At the BEEF-vdW level, TiNbCuAl5 [P4/mmm] shows a near-Fermi-level density of states (DOS, window half-width ≈ 0.2 eV) of 0.741 states/eV per atom. According to r²SCAN, ZrV4W [F-43m] (9 GPa) has a near-Fermi-level density of states (DOS, window half-width ≈ 0.2 eV) of 1.347 states/eV per atom. At the WC level, Ir5Al4Ge [P4/mmm] (-2% uniaxial strain along [110]) shows a near-Fermi-level density of states (DOS, window half-width ≈ 0.2 eV) of 0.297 states/eV per atom. At the GGA-PBEsol level, TaNbAgNi [P4mm] shows a near-Fermi-level density of states (DOS, window half-width ≈ 0.2 eV) of 0.839 states/eV per atom, a Fermi-surface average of vF of 2.583 10⁵ m/s, a C11 of 192.4 GPa, a C12 of 218.0 GPa, a C13 of 171.9 GPa and a C33 of 194.2 GPa. At the GGA-PBEsol level, W3Cu [Pm-3n] shows a near-Fermi-level density of states (DOS, window half-width ≈ 0.2 eV) of 0.755 states/eV per atom. At the r2SCAN+SOC level, CaPtPb2O6 [Cmmm] (5 GPa) (remark: doubtful) shows a near-Fermi-level density of states (DOS, window half-width ≈ 0.2 eV) of 0.130 states/eV per atom. According to GGA-PBEsol, Ni2CuSn [I-4m2] has a near-Fermi-level density of states (DOS, window half-width ≈ 0.2 eV) of 0.599 states/eV per atom, a Fermi-surface average of vF of 5.269 10⁵ m/s, a Hill shear modulus of 50.87 GPa, a Hill-averaged Young's modulus of 138.9 GPa, a C11 of 215.6 GPa and a C12 of 148.9 GPa. According to WC, In3Al2N4As [R3m] (-2% isotropic strain within the (10-10) plane) has a near-Fermi-level density of states (DOS, window half-width ≈ 0.2 eV) of 0.053 states/eV per atom. According to HSE, Pd4Ni [I4/mmm] (ε_[110] = +2%, uniaxial) has a near-Fermi-level density of states (DOS, window half-width ≈ 0.2 eV) of 0.488 states/eV per atom, an electron spin polarization in an energy window around EF of -60.86 %, a largest on-site spin moment of 1.371 μB, a ΔE vs. the undeformed cell of 1.544 meV per atom and a uniaxial stress (tension positive) of 1.727 GPa. According to HSE, Mg2Sc6N [Fm-3m] has a near-Fermi-level density of states (DOS, window half-width ≈ 0.2 eV) of 0.496 states/eV per atom. According to WC, Cd2Fe3Si [R-3m] (+0.8% isotropic strain within the (0001) plane) has a near-Fermi-level density of states (DOS, window half-width ≈ 0.2 eV) of 0.819 states/eV per atom, an electron spin polarization in an energy window around EF of -57.71 % and a largest on-site spin moment of 2.145 μB. At the r2SCAN-L level, Zr6WPt [I4/mmm] shows a near-Fermi-level density of states (DOS, window half-width ≈ 0.2 eV) of 1.148 states/eV per atom.